First-principles data

## a-SiO2 surface at a coverage of 4.1 OH/nm², band of the Si-O stretch of OH bonded to Si (mixed with the motion of the slab's own bonds; 4 modes per cell) at the reacting site before the step O-H* + SiMe2(NMe2)2 → O-SiMe(NMe2)2* + CH4, 1.5 nm² surface cell
r2SCAN+rVV10 results
remark: such values missed their lab check in r2SCAN+rVV10; one small patch, and a learned potential made the glass
min. harmonic freq. in the band: 917 cm-1
highest harmonic frequency in the band: 998 cm-1
harmonic IR band position for out-of-plane polarization: 992 cm-1
IR frequency in the harmonic approximation, with the E-field along the surface: 952 cm-1

## dissociation of Ta((CH3)3CN)* into Ta* and (CH3)3CN* on Al-terminated Al3Ta(110)
harmonic transition-state theory on rev-vdW-DF2 results
remark: this method missed its lab check on barriers; the saddle has no imaginary mode on a rigid slab; a much lower path may exist; an earlier saddle may be higher
log10(k_f/s⁻¹) at 200 °C: -5.5
log10(k_f/s⁻¹) at 300 °C: -2.6
log10(k_f/s⁻¹) at 400 °C: -0.6
base-10 logarithm of the per-site reverse rate constant in s⁻¹ at 300 °C and unit coverages: 4.1

## the reactant complex of the gas-phase ligand exchange Ti(CH3)Cl3 + BH3 → TiHCl3 + BH2CH3, singlet
ωB97M-V//ωB97X-D3(BJ) results
remark: not checked against measurements
ΔH(298 K) relative to separated reactants: -60.1 kJ/mol

## La-substituted wurtzite Al0.75Sc0.25N (4.17% cation-site substitution), 0 GPa, one Al34Sc12La2N48 quasirandom supercell, spatially uniform +P to −P switching through P6_3/mmc
r2SCAN meta-GGA results
remark: not checked against measurements
barrier height for polarization switching: 185.6 meV per formula unit
reaction energy of polarization switching, E_final − E_initial, without dopant rearrangement: 11.7 meV per formula unit
half of the polarisation reversal 2P_s along the c-axis: 115.1 μC/cm²

## reaction Ru(C6H6)(chd)* → Ru(cyclo[CCHCHCHCHCH])(chd)* + H* on Ru(0001) precovered with 2.5 CN per nm², 1.59 nm² cell, chd: 1,3-cyclohexadiene
optB88-vdW//rev-vdW-DF2 results
remark: the same calculation in rev-vdW-DF2 missed its lab check on clean surfaces' barriers; the clean surface's cell may differ in width
E_TS(covered) − E_TS(clean), both relative to the gas phase: -0.30 eV

## SiMe3(OH) adsorbed on Ir(111), with a quarter layer of O in fcc hollows (2×2), molecular adsorption, coverage 0.98 nm⁻²
vdW-DF2 results
minimum O-Ir distance between adsorbate O and surface Ir: 2.39 Å

## gaseous GaMe
PBE0-D3(BJ) results
r(Ga-C) between the central atom and the ligand: 2.027 Å
intrinsic atomic orbital charge on the central Ga: 0.37 e
atoms-in-molecules (AIM) charge of the central Ga atom: 0.52 e

## fragmentation of an adsorbed star-shaped C4 cluster into adsorbed CCC and a carbon adatom on silicon-terminated NbSi2(10-12), star-C4: three bare carbon atoms around a fourth
rev-vdW-DF2 results
remark: not checked against measurements; the surface itself rearranges
energy change of the surface reaction, each species adsorbed on its own: 0.10 eV

## substitutional N on the O site in amorphous In-Zn-O (In:Zn = 1:5), O site, d(O–Zn) = 1.96, 1.99, 2.01, 2.09 Å in the pristine structure
r2SCAN meta-GGA results
remark: a learned potential made the glass; not checked against measurements, and a related check on crystals missed; one site in one model
(-1/+1) transition level above the valence band: 0.67 eV

## Si2H6 adsorbed on Mo(110) precovered with 6.2 Br per nm², 1.12 nm² cell
RPBE//rev-vdW-DF2 results
remark: the same calculation in rev-vdW-DF2 missed its lab check on clean surfaces; an adsorbed state may be short-lived; only a state on top of the layer, and a chemisorbed one may have been missed; it may split as it lands
adsorption energy E_ads (negative = bound): 0.23 eV

## reaction Rh(acac)(cod)(g) + 11 HCOOH(g) → Rh(s) + 24 CO(g) + 41/2 H2(g), acac: acetylacetonate, cod: 1,5-cyclooctadiene
CCSD(T) with measured sublimation enthalpies results
change in enthalpy on reaction, ΔH, at 298 K: 17.93 eV

## a-InGaZnO4 cooled at a rate of 270 × 10¹² K/s, Ga atom (bonded to 5 O; to 4 O without the defect; 2.63 Å from the defect) at interstitial H (charge +1; as a hydroxyl; nearest metals Ga at 2.6 Å, Zn at 2.7 Å, In at 2.7 Å, In at 3.0 Å and In at 3.0 Å)
LAK on r2SCAN geometries results
remark: such values missed their lab check; a learned potential made the glass; includes a lasting rearrangement of the glass
⁷¹Ga quadrupolar coupling constant C_Q: 7.5 MHz